{"compound": "CoV2Ti2", "space_group": "I4/mmm", "method": "r²SCAN", "reflectance (450 nm) [%]": 51, "reflectance (550 nm) [%]": 57, "reflectance (633 nm) [%]": 60, "reflectance (650 nm) [%]": 60}
{"compound": "Cu4SbP10", "space_group": "R3m", "method": "r²SCAN", "reflectance (450 nm) [%]": 40, "reflectance (550 nm) [%]": 39, "reflectance (633 nm) [%]": 40, "reflectance (650 nm) [%]": 40}